Calculated properties

When the (11-20) face of Ge2Si (space group P3m1) (hydrogen-terminated film, 5.9 Å thick) is calculated with GGA-PBEsol, the theoretical bandgap is 1.43 eV.
When the (11-20) surface of GaAlO3 (space group R3c) (7.3 Å film) is calculated with HSE06@PBE, the E_vac − E_CBM is 4.41 eV.
When InGaYN3 (space group Cm) is calculated with HSE06@PBE, the theoretical bandgap is 2.89 eV.
When the (100) surface of rutile HfO2 (space group P42/mnm) (12.1 Å film) is calculated with SCAN, the E_vac − E_VBM is 8.11 eV.
When Mg4PbCaS6O24 (space group P-3) is calculated with SevenNet-l3i5 (machine-learned potential), the Hill-averaged shear modulus GH is 31.66 GPa, the isotropic Young's modulus in the Voigt–Reuss–Hill (VRH) scheme is 76.33 GPa, the ω_max(Γ) of the simulation cell is 1205 1/cm, the CaMg2S3O12–PbMg2S3O12 mixing energy (P63/m endmembers as reference) is -2.775 meV/atom, the Poisson's ratio νH in the Hill approximation is 0.205 and the isotropic aggregate VP is 5.176 km s⁻¹.
When a neutral Te vacancy in a sheet of Sb2SeTe2 (35-atom cell) is calculated with GGA-PBEsol (remark: doubtful), the E_vac − E_VBM is 4.63 eV.
When a two-dimensional crystal of SbP2 (space group P21/m) (1-layer) is calculated with PBE+D3(BJ), the near-Fermi-level density of states (DOS, window half-width ≈ 0.2 eV) is 0.306 states/eV per atom.
Experiment gives In0.5Al0.5N (alloy, wurtzite, P63mc) an optical gap of 2.56 eV (film, sputtered on sapphire, degenerate n-type 10^20-10^21 cm-3, Burstein-Moss shifted). We ran GW (G0W0 from PBE) on ordered In0.5Al0.5N (space group P3m1) and found that its theoretical bandgap is 1.70 eV.
When Y (P63/mmc) is measured, the work function is 2.98 eV. We ran r²SCAN on the (11-20) face of hexagonal close-packed Y (film thickness 5.4 Å) and found that its work function is 2.93 eV.
When the (100) face of ThCr2Si2-type Fe2BaAs2 (film thickness 7.8 Å) is calculated with r2SCAN+rVV10 (remark: doubtful), the surface energy σ is 1.51 J m-2.
When ordered In0.75Ga0.25Sb (space group P-43m) is calculated with GGA-PBEsol (remark: doubtful), the ω_max(Γ) of the simulation cell is 187.6 1/cm.
When Mo2Nb (space group P-3m1) is calculated with GGA-PBEsol, the bulk modulus B0 is 249 GPa.
We ran PET-OMat-S+D3(BJ) (machine-learned potential) on a two-dimensional crystal of ZnPbTe2 (space group P63mc) (2-layer slab) and found that its cleavage energy is 0.34 J m-2.
When NiCoV2SiGe (space group I212121) is calculated with GGA-PBE, the heat of formation is -0.37 eV per atom.
We ran PET-OMAD-S (machine-learned potential) on a sulfur dopant on a nitrogen site (next to 1 Mo and 2 W) in AlMo2WN4 (space group P1) (on 1 of 12 sublattice sites) and found that its substitution energy is -1.24 eV.
We ran r²SCAN on VHf3N4 (space group Cmmm) and found that its near-Fermi-level density of states (DOS, window half-width ≈ 0.4 eV) is 0.229 states/eV per atom, its spin polarization around the Fermi energy is -13.69 % and its maximum local spin moment is 1.700 μ_B.